Formula & Space group & System & Theory & Remark & Surface energy γ [J/m^2] \\
\hline
MgY$_6$Ru$_5$ (001) surface & Immm & slab thickness = 21.6 Å & rev-vdW-DF2 & doubtful: it includes the strain energy of another functional's geometry & 1.7 \\
CdZn4S2Se3 & R3m & (11-20) surface, 6.0 Å film & r²SCAN+SOC & doubtful: it includes the strain energy of another functional's geometry & 0.5 \\
BeOsSi (110) surface & I4mm & slab thickness = 10.5 Å & PET-OMat-S+D3(BJ) (machine-learned potential) & - & 2.7 \\
Hf2WGa2 & P4/mbm & (100) surface, 13.8 Å film & DFT-PBEsol & - & 2.6 \\
Mg3Ag2Ga4Al2 & P-3m1 & (0001) surface, 12.2 Å film & DFT (LDA) & doubtful: it includes the strain energy of another functional's geometry & 0.8 \\
Rb2HgO2 & I4/mmm & (110) surface, 11.6 Å film & r²SCAN+D4 & - & 0.2 \\
Ba$_2$IrPdIn$_4$ (010) surface & Amm2 & slab thickness = 6.8 Å & DFT (LDA) & doubtful: it includes the strain energy of another functional's geometry & 1.0 \\
WRu$_2$ (001) surface & I4$_1$/amd & slab thickness = 17.6 Å & DFT-r2SCAN & - & 3.4 \\
Rb$_2$NbF$_2$Br$_4$ (110) surface & C2/m & slab thickness = 5.9 Å & DFT-r2SCAN & - & 0.1 \\
LaYNi$_2$Ge$_4$ (110) surface & Amm2 & slab thickness = 7.4 Å & DFT-PBEsol & - & 1.4 \\
Ti$_2$As (001) surface & Pnma & slab thickness = 12.2 Å & r²SCAN+SOC & doubtful: it includes the strain energy of another functional's geometry & 1.8 \\
La$_3$CoGa$_3$Sn$_2$ (10$\bar{1}$0) surface & P$\bar{6}$2m & slab thickness = 12.8 Å & DFT-PBEsol & - & 0.8 \\
Tl$_2$HgSiTe$_4$ (001) surface & I$\bar{4}$2m & slab thickness = 17.5 Å & DFT (LDA) & doubtful: it includes the strain energy of another functional's geometry & 0.6 \\
AlN & P42/mnm & (110) surface, 16.8 Å film & MEAM (force field) & - & 1.6 \\
WPtAu & P4/nmm & (100) surface, 5.5 Å film & DFT-HSE06 & doubtful: it includes the strain energy of another functional's geometry & 1.9 \\
PbClBr & Pnma & (110) surface, 7.8 Å film & r²SCAN+rVV10 & - & 0.3 \\